Simulation summary

Within ωB97X-D3(BJ), gaseous GaMeBr2⁻ (doublet, anion of: dibromo(methyl)gallium) is found to have a net atomic charge of gallium in the Hirshfeld scheme of 0.09 e, a Hirshfeld charge of the methyl ligand of -0.28 e, a Hirshfeld charge per Br atom of -0.41 e, a net Hirshfeld spin population at the Ga site of 0.68, a methyl Hirshfeld spin population of 0.14 and a per-atom Br Hirshfeld spin population of 0.09. gaseous GaMe2(OEt)⁻ (doublet, anion of: ethoxodimethylgallium) was studied in ωB97X-D3(BJ) (remark: the ion is at best metastable), where its net atomic charge of gallium in the Hirshfeld scheme equals 0.11 e, its lowest sum of Hirshfeld atomic charges over one CH3 ligand equals -0.33 e, its most positive Hirshfeld charge of an individual coordinated methyl group equals -0.32 e, its partial charge of the coordinated ethoxy group in the Hirshfeld scheme equals -0.46 e, its net Hirshfeld spin population at the Ga site equals 0.72 and its min. Hirshfeld spin on one Me ligand equals 0.10. gaseous GaCl2(OMe)⁻ (doublet, anion of: dichloro(methoxo)gallium) was studied in ωB97X-D3(BJ), where its net atomic charge of gallium in the Hirshfeld scheme equals 0.20 e, its Hirshfeld charge per Cl atom equals -0.39 e, its methoxy group Hirshfeld charge q(OMe) equals -0.43 e, its net Hirshfeld spin population at the Ga site equals 0.73, its per-atom Cl Hirshfeld spin population equals 0.10 and its Hirshfeld spin population on the methoxy ligand equals 0.07. Within ωB97X-D3(BJ), gaseous GaMeCl⁻ (singlet, anion of: chloro(methyl)gallium) is found to have a net atomic charge of gallium in the Hirshfeld scheme of -0.13 e, a Hirshfeld charge of the methyl ligand of -0.38 e and a net atomic charge of chlorine in the Hirshfeld scheme of -0.49 e.